compound & symmetry & case & functional & remark & result \\
\hline
rocksalt ZrC & - & (110) biaxial strain, ε = +0.8% & PET-MAD-S 1.6 (machine-learned potential) & - & E(ε) − E(0) 2.372 meV per atom; average in-plane stress (tensile positive) 3.598 GPa \\
Ga₃AlN₄ & Pm & (001) biaxial strain, ε = -0.75% & PBEsol & - & E(ε) − E(0) 1.601 meV per atom; average in-plane stress (tensile positive) -2.972 GPa \\
MgCdSSe & P3m1 & -2.4% biaxial strain in the (10-10) plane, other dimensions held & r2SCAN & - & E(ε) − E(0) 11.39 meV per atom; average in-plane stress (tensile positive) -3.122 GPa \\
SiGe & P3m1 & -0.5% [1-100] uniaxial strain & PET-OMat-S+D3(BJ) (machine-learned potential) & - & E(ε) − E(0) 0.202 meV per atom; uniaxial tensile stress (negative in compression) -0.646 GPa \\
CaB₆ & Pm-3m & (110) biaxial strain, ε = +0.8% & r2SCAN+rVV10 & - & E(ε) − E(0) 1.220 meV per atom; average in-plane stress (tensile positive) 2.398 GPa \\
GeSi₃O₈ & Cmmm & (001) biaxial strain, ε = +2.4% & SevenNet-0 (machine-learned potential) & - & E(ε) − E(0) 12.40 meV per atom; average in-plane stress (tensile positive) 9.199 GPa \\
ZrCuPb₂ & P4/nmm & +3.6% biaxial (001) strain at constant perpendicular cell length & MACE-MPA-0 (machine-learned potential) & - & E(ε) − E(0) 26.88 meV per atom; average in-plane stress (tensile positive) 4.592 GPa \\
Sn₃Si₅ & R3m & +2.4% biaxial (0001) strain at constant perpendicular cell length & LDA & doubtful & E(ε) − E(0) 14.32 meV per atom \\
ZrTiO₄ & I-4m2 & (001) biaxial strain, ε = +2% & PBE & - & E(ε) − E(0) 7.919 meV per atom; average in-plane stress (tensile positive) 4.893 GPa \\
W₂MoO₉ & P-3m1 & -1.5% [0001] uniaxial strain & r2SCAN & - & E(ε) − E(0) 1.984 meV per atom; uniaxial tensile stress (negative in compression) -2.899 GPa \\
InGaAl₂AsSb₃ & Pm & -2% [010] uniaxial strain & r2SCAN & - & E(ε) − E(0) 3.213 meV per atom; uniaxial tensile stress (negative in compression) -1.789 GPa \\
BaSrTi₂O₆ & Fm-3m & -3% [111] uniaxial strain & CHGNet 0.3.0 (machine-learned potential) & - & E(ε) − E(0) 8.342 meV per atom; uniaxial tensile stress (negative in compression) -7.215 GPa \\
Ga₃AlO₆ & Cm & uniaxially strained by +3.6% along [100], zero transverse strain & CHGNet 0.3.0 (machine-learned potential) & - & E(ε) − E(0) 7.690 meV per atom; uniaxial tensile stress (negative in compression) 6.305 GPa \\
tetragonal HfO₂ & - & (001) biaxial strain, ε = +2.25% & LDA & - & E(ε) − E(0) 20.30 meV per atom; average in-plane stress (tensile positive) 13.67 GPa \\
Te-I & - & +2% biaxial (0001) strain at constant perpendicular cell length & PBEsol+D3(BJ) & - & E(ε) − E(0) 6.013 meV per atom; average in-plane stress (tensile positive) 1.579 GPa \\
HfSnGe₂O₈ & Cmm2 & (001) biaxial strain, ε = +1.5% & PBEsol & - & E(ε) − E(0) 4.679 meV per atom; average in-plane stress (tensile positive) 4.844 GPa \\
KAg3Se2 & C2/m & +1.5% biaxial strain in the (010) plane & PET-OMAD-S (machine-learned potential) & - & E(ε) − E(0) 1.735 meV per atom; average in-plane stress (tensile positive) 0.798 GPa \\
ZrPCl & P3m1 & (0001) biaxial strain, ε = -1.6% & PBE+D3(BJ) & - & E(ε) − E(0) 4.917 meV per atom; average in-plane stress (tensile positive) -2.107 GPa \\
In₄GaAlN₆ & Cm & -2.4% [100] uniaxial strain & GFN1-xTB (tight binding) & - & E(ε) − E(0) 2.750 meV per atom; uniaxial tensile stress (negative in compression) -2.345 GPa \\
AlCu & Pmmn & (010) biaxial strain, ε = +2.4% & EAM (force field) & doubtful: it relaxed to a cell whose proportions differ from the given one's by over 8% & E(ε) − E(0) 3.731 meV per atom; average in-plane stress (tensile positive) 1.577 GPa \\
GaB₂N₃ & Imm2 & +1.6% biaxial (001) strain at constant perpendicular cell length & PET-OMAD-S (machine-learned potential) & - & E(ε) − E(0) 7.867 meV per atom; average in-plane stress (tensile positive) 10.31 GPa \\
Ru₄GeSi₃ & R3 & uniaxially strained by +2.4% along [0001], zero transverse strain & PBEsol & - & E(ε) − E(0) 8.838 meV per atom; uniaxial tensile stress (negative in compression) 8.862 GPa \\
InGa2Al3N6 & Cm & -2.4% biaxial strain in the (010) plane & PBE & - & E(ε) − E(0) 15.37 meV per atom; average in-plane stress (tensile positive) -8.581 GPa \\
SiO₂ & Cc & +2% [010] uniaxial strain & PET-OMat-S (machine-learned potential) & - & E(ε) − E(0) 0.662 meV per atom; uniaxial tensile stress (negative in compression) 0.646 GPa \\
Ba₂HgZnO₄ & P2 & (100) biaxial strain, ε = +1.5% & MACE-MPA-0 (machine-learned potential) & - & E(ε) − E(0) 2.568 meV per atom; average in-plane stress (tensile positive) 1.411 GPa \\
CaCoO₂ & P4/mmm & +2% [100] uniaxial strain & rigid-ion Morse (force field) & - & E(ε) − E(0) 2.626 meV per atom; uniaxial tensile stress (negative in compression) 3.352 GPa \\
Co₂Pd & Immm & (001) biaxial strain, ε = +1.5% & SevenNet-0 (machine-learned potential) & doubtful: it relaxed to a cell whose proportions differ from the given one's by over 8% & E(ε) − E(0) 4.215 meV per atom; average in-plane stress (tensile positive) 3.497 GPa \\
Ga4TeSe3 & P3m1 & +0.8% biaxial strain in the (0001) plane & PBE+D3(BJ) & - & E(ε) − E(0) 1.047 meV per atom; average in-plane stress (tensile positive) 0.795 GPa \\
ZrTa₂N₃ & C2/m & -0.75% [001] uniaxial strain & PET-OMat-S (machine-learned potential) & - & E(ε) − E(0) 0.329 meV per atom; uniaxial tensile stress (negative in compression) -1.284 GPa \\
Co3O4 & Fd-3m & -0.75% uniaxial strain along [001] & PET-MAD-S 1.6 (machine-learned potential) & - & E(ε) − E(0) 0.099 meV per atom; uniaxial tensile stress (negative in compression) -0.528 GPa \\
Ge4SSe3 & Pm & +3.6% uniaxial strain along [100], other dimensions held & r2SCAN & doubtful: it includes the strain energy of another functional's geometry & E(ε) − E(0) 4.275 meV per atom \\
spinel CuTi₂S₄ & - & (001) biaxial strain, ε = -2% & LDA & - & E(ε) − E(0) 6.694 meV per atom; average in-plane stress (tensile positive) -3.318 GPa \\